First-principles data

formula & method & remark & result \\
\hline
amorphous Si0.7Y0.3ON0.56 & r2SCAN with HSE06's shift & a learned potential made the glass & calculated optical band gap E_g from the Tauc plot 4.850 eV; refractive index at 633 nm 1.856 \\
amorphous GeO2-TiO2 (44 mol% TiO2, balance GeO2) & r2SCAN with HSE06's shift & a learned potential made the glass & calculated optical band gap E_g from the Tauc plot 4.585 eV; refractive index at 633 nm 1.928 \\
amorphous Te42As30Ge15Sb13 & r2SCAN with HSE06's shift & a learned potential made the glass; this method failed a lab check: Tauc gap, between like materials & calculated optical band gap E_g from the Tauc plot 0.543 eV \\
amorphous Al2O3-SiO2 (molar ratio 41.8:58.2) & r2SCAN with HSE06's shift & a learned potential made the glass & calculated optical band gap E_g from the Tauc plot 6.141 eV; refractive index at 633 nm 1.576 \\